Calculated properties

Within hybrid DFT (HSE06), interstitial oxygen near the interface of SiO₂ with Si₀.₅Ge₀.₅(001) pseudomorphically strained to Si (1.7 Å into the Si0.5Ge0.5 from interface 1, bonded to 2 Si at charge 0, bonded to 3 Si at charge -2) (remark: one site in one model; a metastable level; its depth differs with its charge; this method missed its lab check) is found to have an energy of the -1/-2 transition level relative to the valence-band edge of Si₀.₅Ge₀.₅ of 0.50 eV, a conduction band minimum of Si₀.₅Ge₀.₅ minus the (-1/-2) charge transition level of 0.23 eV, an Et − Ev (-1/-2), a-SiO₂ of 4.49 eV and a trap depth below the conduction band of amorphous SiO₂, -1/-2 transition of 2.98 eV.
aqueous-phase scission of the aluminum–arsenic bond in Al(OH)₂(H₂O)-AsH₂ (a molecular model for AlAs) by HBr (3 further explicit waters, etchant at 1 mol/L, its parts already together, direct path with no adduct) was studied in LC-ωPBE-D3(BJ)/SMD//B3LYP-D4 (remark: this method missed its lab check; the change with temperature is unreliable; the metal has fewer neighbors than in many solids, so may react far more easily than its film; the metal may hold too few waters; ωB97M-V's barriers on metals are below measured ones), where its common logarithm of the transition-state theory (TST) rate per bond per second with 1 molar pre-associated etchant at 80 °C equals 6.9.
A defect pair of an Al-for-Si substitution and a C-for-O substitution in α-quartz O₂Si (P3₂21, trigonal) (in its lowest form at each charge) was studied in DD-r2SCAN (remark: depends on the cell's size; not checked against measurements), where its algebraically smallest eigenvalue of Pij, the elastic dipole tensor, in the +1 charge state with EF at the valence-band edge (positive if the crystal expands) equals -19.5 eV, its intermediate principal component of the defect elastic dipole in charge state +1, Fermi energy at the valence-band maximum, positive for a defect that expands the host equals 6.7 eV and its largest elastic dipole eigenvalue at charge +1, Fermi energy at the valence-band maximum (positive if the lattice expands) equals 12.3 eV.
One triplet O2 molecule in amorphous Y2Si2O7 (at one cell's bottleneck, in a ring of 2 Y, 3 Si and 5 O atoms, centred 1.61 Å from the nearest atom of the undisturbed glass, closest contact O to O 2.32 Å, at the transition state) was studied in r2SCAN+rVV10 (remark: a learned potential made the glass; bonds of the glass change; the search can miss sites where the gas takes an electron or reacts; a lower path may be missing), where its harmonic vibrational frequency of the guest's highest mode with the glass atoms frozen equals 1500 1/cm, its 2nd highest harmonic frequency of the guest (host atoms fixed) equals 370 1/cm, its 3rd highest harmonic frequency of the guest (host atoms fixed) equals 310 1/cm, its ω_harm of the guest (4th highest mode, fixed host) equals 260 1/cm and its ω_harm of the guest (5th highest mode, fixed host) equals 200 1/cm.
the gas-phase abstraction Ru(dmbd)(CO)3 + O → Ru(CH3C(CH2)C(CH2)CH2)(CO)3 + OH (dmbd: 2,3-dimethylbutadiene) was studied in ωB97M-V//ωB97X-D3(BJ), where its quantum tunnelling correction factor at 100 °C from the Eckart model for the highest transition state equals 1, its quantum tunnelling correction factor at 200 °C from the Eckart model for the highest transition state equals 1, its quantum tunnelling correction factor at 300 °C from the Eckart model for the highest transition state equals 1 and its quantum tunnelling correction factor at 400 °C from the Eckart model for the highest transition state equals 1.
Within PBE0-D3(BJ)/SMD//B3LYP-D4, the aqueous oxidation of the Si-Sb bond of SiH2(OH)-SbH2 (a cluster model of antimony-doped silicon) by peracetic acid (3 further explicit waters, etchant at 1 mol/L, multistep oxidation) (remark: this method missed its lab check; the change with temperature is unreliable) is found to have a decadic logarithm of the Eyring–Polanyi rate per bond in s⁻¹ at 80 °C with etchant at 1 mol dm⁻³ of 0.4.
The recoil ejection of HfCl from the surface of aminated monoclinic HfO2(001), with 3.8 bridging NH2 and 3.8 bridging OH per nm², then modified (NH2 replaced by Cl: 3.8 per nm²) (kick along the outward normal to the group HfCl as a whole with ligands that it shared with its neighbours, which has 5 Hf-O and 1 Cl-Hf bonds to the surface and whose Hf lies 2.26 Å below the highest atom, 1.06 nm² cell at 0 K, one trajectory after a recoil of 14.53 eV, the departing fragment being the kicked atoms with any ligands that hung on them, less any that have broken away) was studied in r2SCAN molecular dynamics (remark: may be off, as the trajectory didn't conserve energy well), where its maximum force holding the departing fragment back equals 6.06 eV/Å and its elevation gain of the outgoing fragment where the pull-back force peaks equals 0.82 Å.
Decohesion at a (111) layer of phosphorus atoms substituting for silicon in cubic Si (Fd3̄m, cubic) (7.8 P per nm² or 1 per primitive cell of the plane, neutral cell, cut between atomic planes 2.36 Å apart) was studied in DFT (r2SCAN) (remark: on a k-mesh that may miss the band edges), where its calculated band gap at a rigid opening of 2.2 Å equals 0.16 eV.
Within HISS, Ni on Ti's site in anatase TiO2 (I41/amd) (net spin 1 μB at charge -1 and 2 μB at charge -2) (remark: a lower electronic state was found; such values missed their lab check) is found to have a vertical photoluminescence energy for electron capture at charge -1 of 1.25 eV and a vertical excitation energy from the defect level to the CBM, initial charge state -2 of 4.00 eV.
Within r2SCAN+rVV10, a top Zr atom (originally bonded to 6 F) carrying 2 tfac (the surface has 2 F fewer; tfac = trifluoroacetylacetonate) on β-ZrF₄ (100) surface (1.54 nm² cell) (remark: a state may be metastable; crowded by its periodic images) is found to have a Bader atomic charge of Zr of 2.87 e, a total ligand charge from Bader analysis of -1.20 e, an outward shift of the Zr atom of 0.09 Å, a length of the shortest bond between Zr and a surface atom of 2.10 Å and a number of surface atoms still bonded to the Zr atom of 5.
Within hybrid DFT (HSE06), an O vacancy in the interfacial region of orthorhombic HfO₂(100) on amorphous Al₂O₃ (4.6 Å into the orthorhombic HfO2 from interface 2, at a site bonded to 3 Hf, Fermi level at the VBM of orthorhombic HfO2, against O2 molecules) (remark: one site in one model; not checked against measurements) is found to have a defect formation energy in charge state +2 of -1.12 eV, a defect formation energy in charge state +1 of 2.50 eV, a defect formation energy in charge state 0 of 6.60 eV, a defect formation energy in charge state -1 of 12.07 eV and a defect formation energy in charge state -2 of 17.22 eV.
Within HSE06-D3(BJ) on r2SCAN+rVV10 geometries, a bilayer of GaSe-type Ga2SSe (S-Ga-Ga-Se from the bottom) on HfS2 midway between AbC AbbA and AbC BccB stacking (sites lettered from the bottom, anions in capitals, strained to a common lattice) (remark: not checked against measurements) is found to have an electrostatic potential difference (vacuum above minus vacuum below) of 216.2 mV.
Within r2SCAN+rVV10, ZrO₂ in space group Pca2₁ (No. 29) ((101) film at -2% biaxial strain, uniform polarization reversal with the polar and spacer layers swapping roles) (remark: not checked against measurements) is found to have a polarisation switching barrier of 44.0 meV per formula unit, a half the switched polarization along c of 58.5 μC/cm² and a spontaneous polarization Ps perpendicular to the film plane of 43.0 μC/cm².
A Si atom (bonded to 2 H and 2 N, and to 2 Ni of the surface) of intact adsorbed SiH2(NHtBu)2 on pristine NiSi(010) in the Pnma setting with b as the smallest lattice parameter (coverage 0.44 per nm²) was studied in r2SCAN ΔSCF on r2SCAN+rVV10 geometries (remark: its lab check passed, but had no case like this; the thin slab distorts; the surface is metastable, as it has a lower form), where its Si 2p3/2 BE (vs. EF, one-point calibration to experiment) equals 101.22 eV, its ΔEB(Si 2p3/2) relative to the substrate line equals 1.65 eV, its Si 2p3/2 initial-state shift vs. the substrate line equals 0.89 eV and its final-state contribution to the Si 2p3/2 core-level shift relative to the substrate peak equals 0.76 eV.
Within RPBE//rev-vdW-DF2, the reaction Ti(N(CH3)2)3Cp(g) + 1/2 Si2Cl6(g) → TiSi(s) + 4 C2H4(g) + 3 HCN(g) + 1/2 H2(g) + 3 HCl(g) (remark: this method missed its lab check, putting depositions too far uphill) is found to have an electronic energy change of the reaction, ΔE of 8.00 eV, a ΔG at 200 °C with each gas at 1 bar of 0.54 eV, a ΔG at 300 °C with each gas at 1 bar of -0.82 eV and a ΔG at 400 °C with each gas at 1 bar of -2.17 eV.
Within HSE06 on r2SCAN geometries, a Ga atom (bonded to 4 O; 2.67 Å from the defect) at interstitial H (charge -1; as H on metal; nearest metals Zn at 1.6 Å, Zn at 1.7 Å, Ga at 2.7 Å, Zn at 3.0 Å and Ga at 3.5 Å) in amorphous Ga-Zn oxide (Ga:Zn = 1:2) (remark: such values missed their lab check; a learned potential made the glass; usually not the lowest form at this charge; includes a lasting rearrangement of the glass) is found to have a ⁷¹Ga C_Q of 19.7 MHz.
Within r2SCAN+rVV10, an isolated C atom on free-standing pristine single-layer 1H-WS₂ (at its deepest site) (remark: a lower state that displaces an atom of the sheet isn't counted) is found to have a separation from the middle plane of the host sheet of 0.00 Å, a Bader effective charge of C of -0.72 e, a C magnetic moment integrated in the PAW sphere of 0.00 μB, a shortest guest–sheet C–W distance of 2.02 Å, a largest shift in position of a sheet atom of 0.19 Å and a net spin magnetic moment μs of 0.00 μB.
An isolated [110] wire in vacuum, 0.86 nm in diameter, of tetragonal Al₃Ti (I4/mmm, tetragonal) (D022 structure, 20 atoms per repeat, as Al15Ti5) was studied in RPBE on rescaled r2SCAN geometries, where its largest local magnetic moment on any atom equals 1.34 μB, its algebraically smallest magnetic moment on any atom (largest moment defined as positive) equals -0.84 μB and its sum of local magnetic moments per 20-atom cell equals 1.11 μB.
Within r2SCAN on r2SCAN+rVV10 geometries, the reaction Si-CH3 + HBr → Si-Br + CH4 of one molecule with one Si-CH3 bond in porous organosilica glass (SiCOH) with Me/Si = 2/3 (simulation cell: Si₂₇C₁₈O₄₅H₅₄) (at one 1.84 Å bond picked as typical, with the attacked Si bonded to 3 O and 1 C, and the leaving C to 3 H and 1 Si at angles of 110°, 110° and 112° to the bond) (remark: barely checked against measurements; the glass is a bond-switching model; probably about 0.2 eV too low, to judge by coupled cluster on molecules) is found to have an E(TS) − E(free molecule) − E(empty glass) of 1.83 eV and a transition-state energy above the molecule's lowest state beside the bond of 1.99 eV.
Within hybrid DFT (HSE06), a near-interface Si dangling bond (three Si–O back bonds) in polar-face 4H-SiC/SiO₂ after S addition (4.6 Å into the amorphous SiO2 from interface 1, the Si face, (0001), of 4H-SiC against SiO2) (remark: one site in one model; this method missed its lab check) is found to have an isotropic HFCC (33S) of the atom with the largest spin population, charge state 0 of 17.4 MHz.
AlCl₂ on Al-terminated NiAl(100) was studied in optB88-vdW//rev-vdW-DF2 (remark: the same calculation in rev-vdW-DF2 missed its lab check), where its reaction energy of formation from solid aluminum, gaseous HCl and gaseous H₂ equals -3.96 eV.
Within rev-vdW-DF2 with HSE06 band edges, Zn on Pb's site in rock-salt PbSe (Fm-3m) (with the pure elements as reservoirs) (remark: not checked against measurements) is found to have a formation energy ΔEf with the Fermi level at the center of the bandgap of 0.62 eV and a preferred defect charge q with the electron chemical potential at mid-gap of 0.00 e.
Vacancy-assisted W migration in hexagonal AlCTi₂ (P6₃/mmc, hexagonal) (starting from W on Al's site and a vacancy of Al, whose lowest pair has W moved to Ti's site) was studied in DFT (r2SCAN) (remark: this method missed its lab check), where its Q at fixed vacancy concentration equals 0.81 eV.
Within DFT (PBEsol), hexagonal Pd₂Si (P6̄2m, hexagonal) (Fe2P-type structure, in tension along [0001], other stresses relaxed) (remark: not checked against measurements; in r2SCAN an instability sets in before the peak) is found to have an engineering tensile strain at peak stress of 45 %.
An O atom (bonded to N) of intact adsorbed Co(CO)3(NO) on 0.25 ML O(fcc)/Ir(111)-(2×2) (coverage 0.98 per nm²) was studied in r2SCAN ΔSCF on r2SCAN+rVV10 geometries (remark: its lab check passed, but had no case like this; partly dissociated, with a bond stretched by over 18%; at best metastable, as a reacted form is lower), where its O 1s BE (vs. EF, one-point calibration to experiment) equals 531.09 eV.
Within rev-vdW-DF2, scission of surface-bound SiF₂N(CH₃)₂ into surface-bound N(CH₃)₂ and SiF₂ on the Co/Si termination of CoSi₂(110) (remark: the saddle has no imaginary mode on a rigid slab) is found to have a N–Si distance in the transition state, breaking bond of 3.00 Å, a Q_ads^TS (Bader, net) of -0.54 e and a ZPE correction to the forward barrier of -0.06 eV.
Within TASK on r2SCAN geometries, 4H-SiC:Mn (P63mc, [Mn] = 1.3×10²¹ cm⁻³, 2.78% of Si sites) (periodic array of neutral dopants, site beside 4 C (quasi-cubic), at the undoped r2SCAN lattice, site symmetry 3m, no spin-orbit coupling) (remark: not checked against measurements; another form is close in energy, and other methods may prefer it) is found to have a calculated mean energy of the second-lowest majority-spin Mn d gap level relative to the VBM of 1.53 eV, a calculated bottom of the second-lowest majority-spin Mn d level in the gap (above the valence band edge) of 1.44 eV, a calculated top of the second-lowest majority-spin Mn d level in the gap (above the valence band edge) of 1.64 eV, an occupation of the second-lowest Mn d gap level in the majority-spin channel of 0.0 % and a share on Mn of the second-lowest majority-spin Mn d level in the gap of 45 %.
Within LAK on r2SCAN geometries, an O atom (bonded to 4 Zn; 2.75 Å from the defect) at an O vacancy (charge +2; the missing O was bonded to 2 In and 2 Zn; nearest metals Zn at 2.3 Å, Zn at 2.4 Å, In at 2.4 Å, In at 2.7 Å and Zn at 2.9 Å) in amorphous In-Zn mixed oxide with a molar In-to-Zn ratio of 1:5 (remark: such values missed their lab check; a learned potential made the glass) is found to have a ¹⁷O C_Q of 2.38 MHz.
the gas-phase dissociative electron attachment e⁻ + GeMe3(NHMe) → GeMe3⁻ + NHMe was studied in CCSD(T)//ωB97X-D3(BJ) (remark: not checked against measurements), where its 0 K thermochemical threshold energy equals 2.32 eV.
Within rev-vdW-DF2, the band of the symmetric C-H stretch of CH3 bonded to O (2 modes per cell) at the reacting site after the step N-H* + Si(nPr)(OMe)3 → N-Si(nPr)(OMe)2* + MeOH on β-Si₃N₄(0001) functionalized with NH₂ at 6.0/nm² and NH at 6.0/nm² (1.5 nm² cell) (remark: not checked against measurements; the product may have lower forms) is found to have an out-of-plane IR intensity per cell of 28 km/mol.
Within DFT (r2SCAN), an O atom (bonded to 2 In and 2 Zn at 2.03 to 2.25 Å) (the lower in coupling of 2 such) in amorphous In-Zn mixed oxide with a molar In-to-Zn ratio of 5:1 (defect-free, quenched sample 5) (remark: such values missed their lab check; a learned potential made the glass) is found to have a ¹⁷O C_Q of 2.25 MHz and an EFG tensor asymmetry of 0.62.
Within HSE06 on r2SCAN geometries, an O atom (bonded to 3 Ga; 2.71 Å from the defect) at an O vacancy (charge 0; the missing O was bonded to 2 In and 2 Ga; nearest metals In at 1.8 Å, Ga at 2.1 Å, Ga at 2.1 Å, In at 2.6 Å and Ga at 3.3 Å) in amorphous In-Ga mixed oxide with a molar In-to-Ga ratio of 1:2 (remark: such values missed their lab check; a learned potential made the glass) is found to have a ¹⁷O C_Q of 6.69 MHz.